First-principles data

compound	symmetry	case	theory	remark	result
wurtzite ZnO	P63mc	Li on Zn's site next to a vacancy of Zn, charge -1, spin 1, about C1 symmetry, nucleus: Zn with 4 O at 1.90 to 2.02 Å, 3.92 Å from the atom with the most spin	HSE06	the isotropic part lacks core polarization	isotropic ⁶⁷Zn hyperfine coupling a -8.52 MHz; axial ⁶⁷Zn hyperfine coupling b (A∥ = a + 2b) -0.87 MHz
gas-phase dissociative electron attachment e⁻ + CoH(chd) → CoH⁻ + chd	-	chd: 1,3-cyclohexadiene	CCSD(T)//ωB97X-D3(BJ)	not checked against measurements; spin-contaminated; a ground state's spin is unsure	thermochemical threshold energy at 0 K 1.35 eV
pristine Ir(111)	-	band of the Ir-O stretch of O bonded to C and Ir (one mode per cell) at the reacting site before the step OMe* + H* → MeOH (earlier: MeOH dissociates at a bond to H), cell area 1.0 nm²	r²SCAN+rVV10	such values missed their lab check in r2SCAN+rVV10	harmonic wavenumber 506 cm-1; harmonic wavenumber with D in place of H 488 cm-1
the reaction H2* → 2 H* on Al/Rh-terminated RhAl(110) precovered with 6.9 Cl per nm²	-	1.01 nm² cell	RPBE//rev-vdW-DF2	-	activation barrier from the adsorbed reactant 0.08 eV; reverse activation barrier from the separately adsorbed products 0.30 eV; energy of the transition state less that on the clean surface, both relative to the gas 0.22 eV
the reaction CH3CC* → CH2CC* + H* on Co/Si-terminated CoSi2(110)	-	-	RPBE//rev-vdW-DF2	not checked against measurements	reaction energy (each species adsorbed separately) 0.42 eV
hydroxylated monoclinic ZrO2(-111), with 4.5 bridging OH per nm²	-	surface Zr atom (bonded to 6 O, and to Cl of the adsorbate; 1.7 Å below the adsorbate-free surface's top heavy atom; one of 2 alike) beside intact adsorbed Si2Cl6, coverage 0.75 per nm²	HSE06 ΔSCF on r²SCAN+rVV10 geometries	its lab check passed, but had no case like this; partly dissociated, with a bond stretched by over 18%; a bond of the surface opens; less sure for a transition metal in a compound	core-level Zr 3d5/2 binding-energy shift (relative to the substrate's own line) 0.20 eV
hexagonal elemental ruthenium	P63/mmc, hexagonal	random substitution of ruthenium by iridium, concentration of 6.2 per 100 host sites, no thermal vibrations, isotropic average	LDA + Kubo-Greenwood on PBEsol geometries	the extrapolation to zero broadening is over 20% unsure; may be somewhat high, as the method gives the perfect crystal a resistivity too; spin-orbit coupling, which is left out, would probably raise it	residual resistivity 0.84 μΩ cm; residual resistivity per defect concentration 0.13 μΩ cm per % of sites
gaseous NS	-	name: nitrogen monosulfide	binary-encounter-Bethe (BEB) theory on G0W0 levels//ωB97X-D3(BJ)	this method missed its lab check	peak total electron-impact ionization cross section 5.01 Å²